DFT (r2SCAN) gives RbV4O10 (C2/m) a width of the clear window above the lowest plasmon of 0.19 eV, a width of the hyperbolic range of photon energy of 0.26 eV, a chroma C* of 6, a lightness L* of 46, a redness a* of -2 and a yellowness b* of -5.
DFT (r2SCAN) predicts that K3Tl4Te4 (Immm) has a width of the clear window above the lowest plasmon of 0.07 eV, a width of the hyperbolic range of photon energy of 0.17 eV, a chroma C* of 7, a lightness L* of 60.4, a redness a* of -1 and a yellowness b* of -7.
DFT (r2SCAN) predicts that NbS (P$\bar{6}$m2) has a width of the clear window above the lowest plasmon of 0.00 eV, a width of the hyperbolic range of photon energy of 0.00 eV, a chroma C* of 10, a lightness L* of 69, a redness a* of -5 and a yellowness b* of -9.
DFT (r2SCAN) gives LaReN3 (R-3c) a width of the clear window above the lowest plasmon of 0.00 eV, a width of the hyperbolic range of photon energy of 0.00 eV, a chroma C* of 9, a lightness L* of 70, a redness a* of -5 and a yellowness b* of -7.
DFT (r2SCAN) predicts that Sc$_3$TiN$_4$ (Cmmm) has a width of the clear window above the lowest plasmon of 0.61 eV, a width of the hyperbolic range of photon energy of 0.00 eV, a chroma C* of 15, a lightness L* of 53, a redness a* of -11 and a yellowness b* of -11.